Calculated properties

Q: What does RPBE//rev-vdW-DF2 give for the HCHO* → CH2* + O* step on the (0001) facet of Ru precovered with 1.3 DMPD per nm² (1.59 nm² cell, dmpd: 2,4-dimethylpentadienyl) (remark: any barrier to entering the layer is left out)?
A: The energy of the transition state relative to the gas-phase reactant is 0.47 eV.